Simulation summary

When full-Heusler Fe2TaAl (start: r²SCAN) is calculated with G₀W₀@r2SCAN, the least direct gap by G0W0 from r2SCAN is 0.72 eV and the excess of the least direct gap over the band gap by G0W0 from r2SCAN is 0.20 eV.
We ran G₀W₀@r2SCAN on Ca3PbS4 in C2/m (start: r²SCAN) and found that its least direct gap by G0W0 from r2SCAN is 3.77 eV and its excess of the least direct gap over the band gap by G0W0 from r2SCAN is 0.06 eV.
We ran G₀W₀@r2SCAN on perovskite CdHfO3 (start: r²SCAN) and found that its least direct gap by G0W0 from r2SCAN is 4.29 eV and its excess of the least direct gap over the band gap by G0W0 from r2SCAN is 0.00 eV.
When otavite (CdCO3) in R-3c is calculated with G₀W₀@r2SCAN, the least direct gap by G0W0 from r2SCAN is 6.56 eV and the excess of the least direct gap over the band gap by G0W0 from r2SCAN is 0.91 eV.
When TlAcTe2 in R-3m (start: r²SCAN) is calculated with G₀W₀@r2SCAN, the least direct gap by G0W0 from r2SCAN is 2.70 eV and the excess of the least direct gap over the band gap by G0W0 from r2SCAN is 0.59 eV.
We ran G₀W₀@r2SCAN on CdBeSiS4 in I-4 and found that its least direct gap by G0W0 from r2SCAN is 4.56 eV and its excess of the least direct gap over the band gap by G0W0 from r2SCAN is 0.16 eV.
We ran G₀W₀@r2SCAN on K2LiV5O14·5H2O in P-1 and found that its least direct gap by G0W0 from r2SCAN is 4.30 eV and its excess of the least direct gap over the band gap by G0W0 from r2SCAN is 0.01 eV.
We ran G₀W₀@r2SCAN on Ba3BeO4 in R-3c (start: r²SCAN) and found that its least direct gap by G0W0 from r2SCAN is 4.80 eV and its excess of the least direct gap over the band gap by G0W0 from r2SCAN is 0.07 eV.
We ran G₀W₀@r2SCAN on SnSi9 in I-4 (start: r²SCAN) and found that its least direct gap by G0W0 from r2SCAN is 1.86 eV and its excess of the least direct gap over the band gap by G0W0 from r2SCAN is 0.62 eV.
When Ca3WO6 in P21/c (start: r²SCAN) is calculated with G₀W₀@r2SCAN, the least direct gap by G0W0 from r2SCAN is 5.53 eV and the excess of the least direct gap over the band gap by G0W0 from r2SCAN is 0.24 eV.
We ran G₀W₀@r2SCAN on Ag2Al6AsP3S4 in Pm (start: r²SCAN) and found that its least direct gap by G0W0 from r2SCAN is 3.28 eV and its excess of the least direct gap over the band gap by G0W0 from r2SCAN is 0.00 eV.
When B13C3N12 in P-3m1 (start: r²SCAN) is calculated with G₀W₀@r2SCAN, the least direct gap by G0W0 from r2SCAN is 2.64 eV and the excess of the least direct gap over the band gap by G0W0 from r2SCAN is 0.51 eV.
When RbMgBi in P4/nmm (start: r²SCAN) is calculated with G₀W₀@r2SCAN, the least direct gap by G0W0 from r2SCAN is 1.27 eV and the excess of the least direct gap over the band gap by G0W0 from r2SCAN is 0.05 eV.
When ZrRuTe in F-43m (start: r²SCAN) is calculated with G₀W₀@r2SCAN, the least direct gap by G0W0 from r2SCAN is 1.57 eV and the excess of the least direct gap over the band gap by G0W0 from r2SCAN is 0.18 eV.
When Hg3As4O12I2 in P-1 (start: r²SCAN) is calculated with G₀W₀@r2SCAN, the least direct gap by G0W0 from r2SCAN is 3.05 eV and the excess of the least direct gap over the band gap by G0W0 from r2SCAN is 0.00 eV.
When Te2SO7 in Pmn21 (start: r²SCAN) is calculated with G₀W₀@r2SCAN, the least direct gap by G0W0 from r2SCAN is 5.86 eV and the excess of the least direct gap over the band gap by G0W0 from r2SCAN is 0.08 eV.